Formula  Symmetry  Case  Method  Remark  Result
tetragonal rutile tin dioxide  -  Bi(Sn) defect, charge -1, atom: Sn with 6 O at 2.01 to 2.09 Å, 3.3 Å from the defect  HSE06 ΔSCF on r²SCAN geometries  such values missed their lab check, which had only other elements  Sn 3d core-level shift relative to the perfect crystal -0.59 eV
diamond cubic Si  Fd-3m  Sn on Si's site next to Te on Si's site, charge +2, atom: Sn with 3 Si at 2.52 Å and 1 Te at 2.83 Å, part of the defect  PBEsol ΔSCF on r²SCAN geometries  such values missed their lab check, which had only other elements; one k-point can split like atoms by about 0.3 eV  Sn 3d core-level binding energy shift relative to substitutional Sn on the Si site in charge state 0 1.10 eV
monoclinic HfO2  P21/c  Si on Hf's site next to Sn on Hf's site, charge -2, atom: Sn with 7 O at 2.12 to 2.56 Å, part of the defect  PBEsol ΔSCF on r²SCAN geometries  such values missed their lab check, which had only other elements  Sn 3d core-level binding energy shift relative to substitutional Sn on the Hf site in charge state 0 -1.65 eV